Simulation summary

1. rock salt GaN, -4.5% equibiaxial strain in (001), other strain components zero: LDA energy relative to the unstrained cell 77.82 meV/atom, mean in-plane stress, positive in tension -34.16 GPa